Q: What does MACE-MPA-0 (machine-learned potential) give for ZrHfN$_2$O (No. 107)?
A: The lowest optical phonon at the zone centre (negative if imaginary) is 130.1 cm⁻¹.

Q: What does PET-OMat-S (machine-learned potential) give for SrZn2In (R3m)?
A: The lowest optical phonon at the zone centre (negative if imaginary) is 77.08 cm⁻¹.

Q: What does DFT (PBEsol) give for Fr2RbNbTe4 (I-42m)?
A: The lowest optical phonon at the zone centre (negative if imaginary) is 24.31 cm⁻¹.

Task: estimate the DFT (PBEsol) result for In$_3$FeSc$_3$Ge$_2$ (No. 189).
Answer: lowest optical phonon at the zone centre (negative if imaginary) 92.69 cm⁻¹

Task: estimate the DFT (PBEsol) result for Ta5Mo3 (P4/mmm).
Answer: lowest optical phonon at the zone centre (negative if imaginary) 38.14 cm⁻¹

Q: What does DFT (PBEsol) give for Pd4Cu5 (Immm)?
A: The lowest optical phonon at the zone centre (negative if imaginary) is 25.64 cm⁻¹.

Q: What does PET-OMAD-S (machine-learned potential) give for AlSr$_2$GeP (No. 11)?
A: The lowest optical phonon at the zone centre (negative if imaginary) is 55.50 cm⁻¹.

Q: What does SevenNet-0 (machine-learned potential) give for Fe$_2$Ru$_2$V$_3$ (No. 166)?
A: The lowest optical phonon at the zone centre (negative if imaginary) is 102.0 cm⁻¹.

Q: What does DFT (PBEsol) give for CoMo$_5$Nb$_6$ (No. 71)?
A: The lowest optical phonon at the zone centre (negative if imaginary) is 131.5 cm⁻¹.

Task: estimate the DFT (r2SCAN) result for CrAsSe (No. 198).
Answer: lowest optical phonon at the zone centre (negative if imaginary) 103.9 cm⁻¹

Q: What does DFT (PBEsol) give for Ca2Pd6Si (R-3m)?
A: The lowest optical phonon at the zone centre (negative if imaginary) is 90.71 cm⁻¹.

Q: What does PET-OMat-S (machine-learned potential) give for Co$_4$FeMn$_5$ (No. 123)?
A: The lowest optical phonon at the zone centre (negative if imaginary) is 86.70 cm⁻¹.

Task: estimate the PET-OMAD-S (machine-learned potential) result for Ir$_2$ZrCa (No. 123).
Answer: lowest optical phonon at the zone centre (negative if imaginary) 90.08 cm⁻¹

Q: What does DFT (PBEsol) give for Ag$_2$Ca$_3$F$_8$ (No. 10)?
A: The lowest optical phonon at the zone centre (negative if imaginary) is 30.83 cm⁻¹.

Task: estimate the PET-MAD-S 1.6 (machine-learned potential) result for AlZnPtRu (No. 216).
Answer: lowest optical phonon at the zone centre (negative if imaginary) 168.4 cm⁻¹

Task: estimate the DFT (PBEsol) result for Sc5RuAl4 (P4/mmm).
Answer: lowest optical phonon at the zone centre (negative if imaginary) 87.12 cm⁻¹

Task: estimate the PET-OMAD-S (machine-learned potential) result for Ti$_2$ZrHfAs$_2$ (No. 107).
Answer: lowest optical phonon at the zone centre (negative if imaginary) 92.71 cm⁻¹

Q: What does DFT (PBEsol) give for Ta4Al5 (I4/mmm)?
A: The lowest optical phonon at the zone centre (negative if imaginary) is 115.1 cm⁻¹.

Task: estimate the PET-MAD-S 1.6 (machine-learned potential) result for InTiHfN (No. 164).
Answer: lowest optical phonon at the zone centre (negative if imaginary) 58.83 cm⁻¹

Task: estimate the DFT (PBEsol) result for Sn$_2$In$_2$Mg$_5$ (No. 12).
Answer: lowest optical phonon at the zone centre (negative if imaginary) 55.39 cm⁻¹

Q: What does DFT (PBEsol) give for BaPbF6 (R-3)?
A: The lowest optical phonon at the zone centre (negative if imaginary) is 84.11 cm⁻¹.

Q: What does PET-MAD-S 1.6 (machine-learned potential) give for ScTe$_4$ (No. 124)?
A: The lowest optical phonon at the zone centre (negative if imaginary) is 51.21 cm⁻¹.

Q: What does PET-MAD-S 1.6 (machine-learned potential) give for AuCsClF$_2$ (No. 12)?
A: The lowest optical phonon at the zone centre (negative if imaginary) is 29.71 cm⁻¹.

Task: estimate the EAM (force field) result for Cu$_7$Au$_3$ (No. 12).
Answer: lowest optical phonon at the zone centre (negative if imaginary) 62.15 cm⁻¹